Computed values

Crystal  Symmetry  Case  Functional  Remark  Result
3C-silicon carbide  -  substitutional Ni impurity at the C site, best-case growth conditions for incorporation, μ_Ni = -0.63 eV and μ_C = -0.28 eV with the elemental standard states as zero  r²SCAN with HSE06 band edges  not checked against measurements  formation energy in the +2 charge state with the Fermi level at the valence band maximum 1.78 eV; formation energy in the 0 charge state with the Fermi level at the valence band maximum 5.48 eV; formation energy in the -1 charge state with the Fermi level at the valence band maximum 8.30 eV
yttrium aluminum garnet (YAG)  -  interstitial W, chemical potentials referenced to the elemental phases  HSE  a lower state may be missing; an unsure finite-size correction; a hybrid suits this metal reservoir poorly; not checked against measurements  formation energy in the +6 charge state with the Fermi level at the valence band maximum -9.36 eV
tungstenite (tungsten disulfide)  P6_3/mmc  substitutional La impurity at the W site, chemical potentials referenced to the elemental phases  HSE  a hybrid suits this metal reservoir poorly; not checked against measurements  formation energy in the -3 charge state with the Fermi level at the valence band maximum 5.13 eV
tetragonal perovskite barium titanate  -  interstitial W, best-case growth conditions for incorporation, μ_W = 0 eV with the elemental standard state as zero  r²SCAN with HSE06 band edges  the perfect host is probably unstable at 0 K; a lower state may be missing; the guest may have taken a host atom's site; not checked against measurements  formation energy in the +4 charge state with the Fermi level at the valence band maximum -5.16 eV; formation energy in the +3 charge state with the Fermi level at the valence band maximum -2.47 eV
HfSiO4  I41/amd  interstitial B, with the pure elements as reservoirs  HSE  a lower state may be missing; not checked against measurements  formation energy in the -3 charge state with the Fermi level at the valence band maximum 22.83 eV
2H-tungsten diselenide  P6_3/mmc  substitutional P impurity at the W site, best-case growth conditions for incorporation, μ_P = -0.17 eV and μ_W = -1.83 eV with the elemental standard states as zero  r²SCAN+rVV10 with HSE06 band edges  the defect may not keep this charge in a larger cell; not checked against measurements  formation energy in the +1 charge state with the Fermi level at the valence band maximum 2.78 eV
alpha-silicon nitride  -  interstitial Al, best-case growth conditions for incorporation, μ_Al = -1.03 eV with the elemental standard state as zero  r²SCAN with HSE06 band edges  a lower state may be missing; the guest may have taken a host atom's site; not checked against measurements  formation energy in the +1 charge state with the Fermi level at the valence band maximum 1.86 eV; formation energy in the 0 charge state with the Fermi level at the valence band maximum 5.24 eV; formation energy in the -1 charge state with the Fermi level at the valence band maximum 9.35 eV; ΔH_f (E_F = E_VBM + E_g/2) 4.92 eV
Al7GaN8  Cm  substitutional Bi impurity at the Ga site, chemically ordered alloy, growth conditions giving the lowest formation energy, Δμ(Bi) = 0 eV, Δμ(Ga) = -0.27 eV with respect to elemental Bi and Ga  r²SCAN with HSE06 band edges  the defect may not keep this charge in a larger cell; not checked against measurements  formation energy in the -3 charge state with the Fermi level at the valence band maximum 21.25 eV
GeSi3  P-4m2  interstitial Mo, chemically ordered alloy, growth conditions giving the lowest formation energy, Δμ(Mo) = -1.41 eV with respect to elemental Mo  r²SCAN with HSE06 band edges  a lower state may be missing; the defect may not keep this charge in a larger cell; not checked against measurements  formation energy in the -2 charge state with the Fermi level at the valence band maximum 6.73 eV
zincblende indium arsenide  F-43m  interstitial B, best-case growth conditions for incorporation, μ_B = -0.12 eV with the elemental standard state as zero  r²SCAN+rVV10 with HSE06 band edges + a hydrogenic model with r²SCAN's band mass  a lower state may be missing; not checked against measurements  formation energy in the 0 charge state with the Fermi level at the valence band maximum 3.65 eV
zincblende aluminum antimonide  -  interstitial Si, best-case growth conditions for incorporation, μ_Si = 0 eV with the elemental standard state as zero  r²SCAN+rVV10 with HSE06 band edges  a lower state may be missing; the defect may not keep this charge in a larger cell; an unsure finite-size correction; not checked against measurements  formation energy in the +3 charge state with the Fermi level at the valence band maximum 2.65 eV
cubic yttrium oxide  Ia-3  interstitial Au, best-case growth conditions for incorporation, μ_Au = 0 eV with the elemental standard state as zero  r²SCAN with HSE06 band edges  a lower state may be missing; an unsure finite-size correction; not checked against measurements  formation energy in the +4 charge state with the Fermi level at the valence band maximum -1.04 eV; formation energy in the +3 charge state with the Fermi level at the valence band maximum -0.74 eV
ScAl7N8  Cm  interstitial Ni, an ordered alloy, with the pure elements as reservoirs  HSE  a lower state may be missing; a hybrid suits this metal reservoir poorly; not checked against measurements  formation energy in the -2 charge state with the Fermi level at the valence band maximum 14.14 eV
h-boron nitride  -  substitutional Bi impurity at the B site, best-case growth conditions for incorporation, μ_Bi = 0 eV and μ_B = -1.77 eV with the elemental standard states as zero  r²SCAN+rVV10 with HSE06 band edges  not converged with the cell's size; the defect may not keep this charge in a larger cell; an unsure finite-size correction; not checked against measurements  formation energy in the +2 charge state with the Fermi level at the valence band maximum 6.18 eV
Al3YN4  Cm  substitutional Ti impurity at the Al site, ordered alloy, 2a site coordinated by 4 N at an average distance of 1.95 Å, under the growth conditions most favorable for this defect, Δμ_Ti = -1.06 eV and Δμ_Al = -0.42 eV relative to the elemental phases  r²SCAN with HSE06 band edges  the host itself is unstable; the chemical potentials are unsure; not checked against measurements  formation energy in the +1 charge state with the Fermi level at the valence band maximum -2.10 eV; formation energy in the -1 charge state with the Fermi level at the valence band maximum 4.83 eV; ΔH_f (E_F = E_VBM + E_g/2) -0.25 eV
trigonal yttrium oxyfluoride  -  substitutional Ru impurity at the Y site, chemical potentials referenced to the elemental phases  HSE  a hybrid suits this metal reservoir poorly; not checked against measurements  formation energy in the -1 charge state with the Fermi level at the valence band maximum 12.90 eV; formation energy in the -2 charge state with the Fermi level at the valence band maximum 17.43 eV; formation energy in the -3 charge state with the Fermi level at the valence band maximum 22.87 eV
zincblende GeSi  -  substitutional Bi impurity at the Ge site, best-case growth conditions for incorporation, μ_Bi = 0 eV and μ_Ge = 0 eV with the elemental standard states as zero  r²SCAN with HSE06 band edges + a hydrogenic model with r²SCAN's band mass  not checked against measurements  formation energy in the 0 charge state with the Fermi level at the valence band maximum 2.06 eV
tetragonal lead titanate  -  substitutional Y impurity at the Ti site, best-case growth conditions for incorporation, μ_Y = -8.22 eV and μ_Ti = -8.05 eV with the elemental standard states as zero  r²SCAN with HSE06 band edges  not checked against measurements  formation energy in the -1 charge state with the Fermi level at the valence band maximum 2.01 eV; ΔH_f (E_F = E_VBM + E_g/2) 0.48 eV
α-Al2O3  R-3c  interstitial Ta, with the pure elements as reservoirs  HSE  a lower state may be missing; the guest may have taken a host atom's site; an unsure finite-size correction; a hybrid suits this metal reservoir poorly; not checked against measurements  formation energy in the +5 charge state with the Fermi level at the valence band maximum -11.23 eV
α-quartz germanium dioxide  -  interstitial C, best-case growth conditions for incorporation, μ_C = 0 eV with the elemental standard state as zero  r²SCAN with HSE06 band edges  a lower state may be missing; an unsure finite-size correction; not converged with the cell's size; not checked against measurements  formation energy in the +4 charge state with the Fermi level at the valence band maximum -6.29 eV
β-molybdenum disilicide  P6_222  substitutional P impurity at the Si site, best-case growth conditions for incorporation, μ_P = -0.27 eV and μ_Si = -0.09 eV with the elemental standard states as zero  r²SCAN with HSE06 band edges + a hydrogenic model with r²SCAN's band mass  an unsure finite-size correction; not checked against measurements  formation energy in the 0 charge state with the Fermi level at the valence band maximum 1.38 eV
alpha-beryllium oxide  -  substitutional Y impurity at the Be site, best-case growth conditions for incorporation, μ_Y = -0.97 eV and μ_Be = -0.14 eV with the elemental standard states as zero  r²SCAN with HSE06 band edges  an unsure finite-size correction; not checked against measurements  formation energy in the -3 charge state with the Fermi level at the valence band maximum 33.65 eV; formation energy in the -4 charge state with the Fermi level at the valence band maximum 43.79 eV; formation energy in the -5 charge state with the Fermi level at the valence band maximum 53.32 eV
CdI2-type hafnium disulfide  -  substitutional Sc impurity at the Hf site, best-case growth conditions for incorporation, μ_Sc = -5.31 eV and μ_Hf = -5.1 eV with the elemental standard states as zero  r²SCAN+rVV10 with HSE06 band edges + a hydrogenic model with r²SCAN's band mass  not checked against measurements  formation energy in the 0 charge state with the Fermi level at the valence band maximum 1.12 eV
wurtzite cadmium selenide  -  interstitial Cu, best-case growth conditions for incorporation, μ_Cu = 0 eV with the elemental standard state as zero  r²SCAN+rVV10 with HSE06 band edges  a lower state may be missing; the defect may not keep this charge in a larger cell; not checked against measurements  formation energy in the +2 charge state with the Fermi level at the valence band maximum 0.34 eV
zincblende gallium antimonide  -  substitutional P impurity at the Sb site, best-case growth conditions for incorporation, μ_P = -1.03 eV and μ_Sb = -0.42 eV with the elemental standard states as zero  r²SCAN+rVV10 with HSE06 band edges  an unsure finite-size correction; not checked against measurements  formation energy in the 0 charge state with the Fermi level at the valence band maximum 0.42 eV; ΔH_f (E_F = E_VBM + E_g/2) 0.42 eV
hexagonal indium nitride  -  substitutional Y impurity at the In site, growth conditions Δμ_Y = -3.72 eV and Δμ_In = 0 eV, measured from the elemental solids or gases  r²SCAN with HSE06 band edges  an unsure finite-size correction; not checked against measurements  formation energy in the 0 charge state with the Fermi level at the valence band maximum 0.62 eV; ΔH_f (E_F = E_VBM + E_g/2) 0.62 eV
zincite (zinc oxide)  -  substitutional F impurity at the O site, best-case growth conditions for incorporation, μ_F = -3.9 eV and μ_O = -3.28 eV with the elemental standard states as zero  r²SCAN with HSE06 band edges  not checked against measurements  formation energy in the +1 charge state with the Fermi level at the valence band maximum -2.10 eV; ΔH_f (E_F = E_VBM + E_g/2) -0.83 eV
monoclinic zirconia  P2_1/c  substitutional Ag impurity at the Zr site, best-case growth conditions for incorporation, μ_Ag = 0 eV and μ_Zr = -9.04 eV with the elemental standard states as zero  r²SCAN with HSE06 band edges  not checked against measurements  formation energy in the +1 charge state with the Fermi level at the valence band maximum 3.20 eV; formation energy in the 0 charge state with the Fermi level at the valence band maximum 4.18 eV; formation energy in the -1 charge state with the Fermi level at the valence band maximum 5.28 eV; formation energy in the -2 charge state with the Fermi level at the valence band maximum 7.54 eV; formation energy in the -3 charge state with the Fermi level at the valence band maximum 10.49 eV; ΔH_f (E_F = E_VBM + E_g/2) 2.34 eV
cubic BAs  F-43m  Hf on B's site, in the growth that favours it most, with chemical potentials relative to the elements of -2.72 eV for Hf and -0.24 eV for B  r²SCAN with HSE06 band edges  not checked against measurements  formation energy in the +1 charge state with the Fermi level at the valence band maximum 5.48 eV; formation energy in the -1 charge state with the Fermi level at the valence band maximum 8.43 eV; formation energy in the -2 charge state with the Fermi level at the valence band maximum 10.67 eV
cubic scandium oxide  Ia-3  interstitial F, best-case growth conditions for incorporation, μ_F = -3.14 eV with the elemental standard state as zero  r²SCAN with HSE06 band edges  a lower state may be missing; not checked against measurements  formation energy in the -1 charge state with the Fermi level at the valence band maximum 3.32 eV; ΔH_f (E_F = E_VBM + E_g/2) 0.47 eV
paratellurite (tellurium dioxide)  -  substitutional Zn impurity at the Te site, best-case growth conditions for incorporation, μ_Zn = -2.47 eV and μ_Te = -0.97 eV with the elemental standard states as zero  r²SCAN with HSE06 band edges  not checked against measurements  formation energy in the 0 charge state with the Fermi level at the valence band maximum 3.10 eV; formation energy in the -2 charge state with the Fermi level at the valence band maximum 5.41 eV; ΔH_f (E_F = E_VBM + E_g/2) 1.24 eV
rutile (titanium dioxide)  -  interstitial Si, best-case growth conditions for incorporation, μ_Si = -1.65 eV with the elemental standard state as zero  r²SCAN with HSE06 band edges + a polaron self-interaction correction  a lower state may be missing; not checked against measurements  formation energy in the +3 charge state with the Fermi level at the valence band maximum -7.68 eV